Simulation summary

Within HSE06 hybrid DFT, a (110) slab of ScAgZnAl in F4̄3m (slab thickness = 6.8 Å) is found to have a computed electronic band gap of 0.00 eV.

Measurements on ScAl2 (C15 (Cu2Mg type), Fd-3m) find a band gap of 0 eV (a metal, no gap). ScAl₂ in P6₃/mmc was studied in GGA-PBEsol, where its computed electronic band gap equals 0.00 eV.

Within GGA-PBEsol, MoAlO₄ in Cmmm is found to have a computed electronic band gap of 0.00 eV.

Within DFT-LDA, a (112̄0) slab of Zn₃Al in R3̄m (slab thickness = 7.0 Å) is found to have a computed electronic band gap of 0.00 eV.

A (110) slab of Ca₂LaCu in P4mm (slab thickness = 7.6 Å) was studied in HSE06 hybrid DFT, where its computed electronic band gap equals 0.00 eV.

Within HSEsol, SbVO4 in Cmc21 is found to have a computed electronic band gap of 2.57 eV.

Within HSE06 hybrid DFT, a (101̄0) slab of Hf₃Zr₃GaSb₂ in P6̄2m (slab thickness = 6.5 Å) is found to have a computed electronic band gap of 0.00 eV.

Within MS1, KGaPo2 in I4/mcm is found to have a computed electronic band gap of 0.44 eV.

Within r2SCAN meta-GGA, a (100) slab of Pd₅Ag₄ in I4/mmm (slab thickness = 8.4 Å) is found to have a computed electronic band gap of 0.00 eV.

The (100) surface of CoCu3Al5 in I-4m2 (8.0 Å film) was studied in HSE06 hybrid DFT, where its computed electronic band gap equals 0.00 eV.

Within DFT-LDA, a (110) slab of K₃ReH₆ in Fm3̄m (slab thickness = 9.0 Å) is found to have a computed electronic band gap of 0.00 eV.

Within GGA-PBEsol, V9Mo2 in C2/m is found to have a computed electronic band gap of 0.00 eV.

Within N12-SX, the (11-20) surface of LaTlSSe in R3m (4.3 Å film) is found to have a computed electronic band gap of 3.28 eV.

Within N12-SX, the (100) surface of Hg3STe2 in I-4m2 (6.7 Å film) is found to have a computed electronic band gap of 1.08 eV.

A (100) slab of Pt₂Pd₂Ni₅ in C2/m (slab thickness = 20.8 Å) was studied in HISS, where its computed electronic band gap equals 0.00 eV.

Within HISS+SOC, LaNiGa3 in I-4m2 is found to have a computed electronic band gap of 0.00 eV.

Within HSE06+D3, a sheet of NbSe2Br2 in C2/m (2 layers) is found to have a computed electronic band gap of 2.04 eV.

CoMnS3 in P21/m was studied in PBEsol+DMFT, where its computed electronic band gap equals 0.00 eV.

Within GGA-PBEsol, the (110) surface of Y3Co2Ni in P4/mmm (9.4 Å film) is found to have a computed electronic band gap of 0.00 eV.

Within HISS, a (100) slab of RaBe₂P₂ in I4/mmm (slab thickness = 5.6 Å) is found to have a computed electronic band gap of 0.63 eV.

Within HSE06 hybrid DFT, ordered AmAs₀.₂₅P₀.₇₅ in Pm3̄m is found to have a computed electronic band gap of 0.00 eV.

Cs₂CuMnI₆ in I4/mmm was studied in M06-SX, where its computed electronic band gap equals 0.57 eV.

Within HSE06 hybrid DFT, Ba₄Ir₂O₉ in P3̄m1 is found to have a computed electronic band gap of 0.00 eV.

Within HSE06 hybrid DFT, a (101̄0) slab of Ti₃Co₂Au₃ in P6̄2m (slab thickness = 17.6 Å) is found to have a computed electronic band gap of 0.00 eV.

Within rMS-RPBEl, a (010) slab of NbW in Cmmm (slab thickness = 4.5 Å) is found to have a computed electronic band gap of 0.00 eV.

Within HISS, a (010) slab of AuSnSbTe₃ in P2₁/m (slab thickness = 8.6 Å) is found to have a computed electronic band gap of 1.09 eV.

In experiments on Si3N4 (amorphous), the band gap is 5.0 eV (approximate value). Within CAM-B3LYP, beta-Si3N4 in P63/m is found to have a computed electronic band gap of 9.17 eV.

Within r2SCAN meta-GGA, a (110) slab of Ta₂MnRu in P4/mmm (slab thickness = 4.3 Å) is found to have a computed electronic band gap of 0.00 eV.

Within SOGGA, a (010) slab of IrPTe in Pmn2₁ (slab thickness = 4.9 Å) is found to have a computed electronic band gap of 0.00 eV.

Within HSE06 hybrid DFT, a (001) slab of lithium hexafluorostannate in P4₂/mnm (slab thickness = 18.4 Å) is found to have a computed electronic band gap of 7.75 eV.

Lu₂Sc₄Al₂N in I4/mmm was studied in HSE06 hybrid DFT, where its computed electronic band gap equals 0.00 eV.

Within HSE06 hybrid DFT, Y₈CoCu₃S₄ in Cm is found to have a computed electronic band gap of 0.00 eV.